Computed values

| crystal | system | method | remark | result |
|---|---|---|---|---|
| Mo(110) (clean surface) | MoO2Cl2 adsorbed on a full inhibitor layer of C6H6 (bound by C6H6 → C6H5* + ½ H2; 2.6 per nm²), less one molecule per cell,, surface cell area 1.54 nm² | transition-state theory on rev-vdW-DF2//r²SCAN+rVV10 | not checked against measurements; with estimated vibrations | Arrhenius activation energy of molecular desorption at 400 °C 4.95 eV; log10[k_des,mol (s⁻¹)] at 250 °C -29.5; log10[k_des,mol (s⁻¹)] at 400 °C -18.9; log10[k_des,mol (s⁻¹)] at 550 °C -12.1 |
| α-cristobalite SiO₂(101) with a surface NH₂ density of 4.9 nm⁻² | HfCl4 adsorbed, surface cell area 1.63 nm² | transition-state theory on r²SCAN+rVV10 | not checked against measurements; the slab has a lower form; the surface is metastable, as it has a lower form | Arrhenius activation energy of molecular desorption at 250 °C 1.61 eV; log10(ν_des / s⁻¹) for desorption of the intact molecule at 250 °C 17.6; log10[k_des,mol (s⁻¹)] at 150 °C -1.6; log10[k_des,mol (s⁻¹)] at 250 °C 2.1; log10[k_des,mol (s⁻¹)] at 350 °C 4.6; log10[k_des,mol (s⁻¹)] at 450 °C 6.3 |
| a-TiO₂ with a surface OH coverage of 4.1 per nm² | bis(ethylcyclopentadienyl)ruthenium adsorbed on a full inhibitor layer of acetic acid (bound by AcOH + OH* → C2H3O2* + H2O; 4.1 per nm²), less one molecule per cell,, surface cell area 1.46 nm² | transition-state theory on r²SCAN+rVV10 | not checked against measurements; one patch of a glass that a learned potential made; with estimated vibrations | Arrhenius activation energy of molecular desorption at 250 °C 0.99 eV; log10(ν_des / s⁻¹) for desorption of the intact molecule at 250 °C 18.2; log10[k_des,mol (s⁻¹)] at 150 °C 6.4; log10[k_des,mol (s⁻¹)] at 250 °C 8.7; log10[k_des,mol (s⁻¹)] at 350 °C 10.2 |
| amorphous Si3N4 with 4.3 NH2 and 4.3 NH per nm² | (benzene)(1,3-cyclohexadiene)ruthenium adsorbed, 1.16 nm² cell | transition-state theory on rev-vdW-DF2//r²SCAN+rVV10 | not checked against measurements; one patch of a glass that a learned potential made; the slab has a lower form | Arrhenius activation energy of molecular desorption at 250 °C 0.68 eV; log10[k_des,mol (s⁻¹)] at 150 °C 9.8; log10[k_des,mol (s⁻¹)] at 250 °C 11.4; log10[k_des,mol (s⁻¹)] at 350 °C 12.5; log10[k_des,mol (s⁻¹)] at 450 °C 13.2 |
| hydroxylated ZrO₂(1̄11) in the monoclinic phase, with 4.5 bridging OH/nm² | trichloro(cyclopentadienyl)hafnium adsorbed, surface cell area 1.33 nm² | transition-state theory on HSE06-D3(BJ)//r²SCAN+rVV10 | not checked against measurements; includes a rearrangement of the surface | Arrhenius activation energy of molecular desorption at 250 °C 3.21 eV; log10[k_des,mol (s⁻¹)] at 150 °C -19.3; log10[k_des,mol (s⁻¹)] at 250 °C -12.0; log10[k_des,mol (s⁻¹)] at 350 °C -7.0; log10[k_des,mol (s⁻¹)] at 450 °C -3.5 |
| W(110) (clean surface) | HfCl4 adsorbed on a full inhibitor layer of diethyl sulfide (bound by Et2S → C2H5S* + C2H5*; 2.7 per nm²), less one molecule per cell,, surface cell area 1.48 nm² | transition-state theory on rev-vdW-DF2//r²SCAN+rVV10 | not checked against measurements; with estimated vibrations | Arrhenius activation energy of molecular desorption at 250 °C 2.07 eV; log10[k_des,mol (s⁻¹)] at 150 °C -6.4; log10[k_des,mol (s⁻¹)] at 250 °C -1.6; log10[k_des,mol (s⁻¹)] at 350 °C 1.6 |
| Ru(0001) (clean surface) | isopropoxodimethylaluminium adsorbed, surface cell area 1.01 nm² | transition-state theory on optB88-vdW//r²SCAN+rVV10 | not checked against measurements | Arrhenius activation energy of molecular desorption at 250 °C 1.96 eV; log10[k_des,mol (s⁻¹)] at 150 °C -3.4; log10[k_des,mol (s⁻¹)] at 250 °C 1.1; log10[k_des,mol (s⁻¹)] at 350 °C 4.1; log10[k_des,mol (s⁻¹)] at 450 °C 6.3 |
| a-HfO₂ with a surface OH coverage of 6.7 per nm² | HfI4 adsorbed on a full inhibitor layer of butanethiol (bound by BuSH + OH* → C4H9S* + H2O; 3.3 per nm²), surface cell area 1.19 nm² | transition-state theory on optB88-vdW//r²SCAN+rVV10 | not checked against measurements; one patch of a glass that a learned potential made; with estimated vibrations | Arrhenius activation energy of molecular desorption at 250 °C 1.26 eV; log10[k_des,mol (s⁻¹)] at 150 °C 3.8; log10[k_des,mol (s⁻¹)] at 250 °C 6.7; log10[k_des,mol (s⁻¹)] at 350 °C 8.7 |
| OH-terminated a-Ta₂O₅ (4.7 groups/nm²) following O–H* + Ru(tmm)(CO)₃(g) → O–Ru(CO)₃(tmm·H)* | H2 adsorbed, surface cell area 1.27 nm² | transition-state theory on r²SCAN+rVV10 | not checked against measurements; one patch of a glass that a learned potential made; the slab has a lower form | Arrhenius activation energy of molecular desorption at 250 °C 0.21 eV; log10(ν_des / s⁻¹) for desorption of the intact molecule at 250 °C 12.5; log10[k_des,mol (s⁻¹)] at 150 °C 10.1; log10[k_des,mol (s⁻¹)] at 250 °C 10.5; log10[k_des,mol (s⁻¹)] at 350 °C 10.9; log10[k_des,mol (s⁻¹)] at 450 °C 11.1 |
| Pt(111) (clean surface) | MoO2Cl2 adsorbed on a full inhibitor layer of 3-hexyne (bound by hexyne → C6H9* + ½ H2; 3.0 per nm²), less one molecule per cell,, surface cell area 1.67 nm² | transition-state theory on optB88-vdW//r²SCAN+rVV10 | not checked against measurements; with estimated vibrations | Arrhenius activation energy of molecular desorption at 400 °C 1.15 eV; log10[k_des,mol (s⁻¹)] at 250 °C 6.3; log10[k_des,mol (s⁻¹)] at 400 °C 8.8; log10[k_des,mol (s⁻¹)] at 550 °C 10.3 |
| amorphous Al2O3 with 7.2 OH per nm² | isopropoxodimethylaluminium adsorbed on a full inhibitor layer of bis(dimethylamino)dimethylsilane (bound by SiMe2(NMe2)2 + H* → SiC4H12N* + C2H7N; 1.8 per nm²), less one molecule per cell,, 1.11 nm² cell | transition-state theory on r²SCAN+rVV10 | not checked against measurements; one patch of a glass that a learned potential made; the slab has a lower form; with estimated vibrations | Arrhenius activation energy of molecular desorption at 250 °C 2.36 eV; log10(ν_des / s⁻¹) for desorption of the intact molecule at 250 °C 20.6; log10[k_des,mol (s⁻¹)] at 150 °C -7.5; log10[k_des,mol (s⁻¹)] at 250 °C -2.1; log10[k_des,mol (s⁻¹)] at 350 °C 1.5 |
| Cu(111) (clean surface) | HfCl4 adsorbed on a full inhibitor layer of methanethiol (bound by MeSH → CH3S* + ½ H2; 6.1 per nm²), surface cell area 1.48 nm² | transition-state theory on optB88-vdW//r²SCAN+rVV10 | not checked against measurements; the inhibitors move aside, over an unknown barrier; with estimated vibrations | Arrhenius activation energy of molecular desorption at 250 °C 0.83 eV; log10[k_des,mol (s⁻¹)] at 150 °C 6.9; log10[k_des,mol (s⁻¹)] at 250 °C 8.8; log10[k_des,mol (s⁻¹)] at 350 °C 10.1 |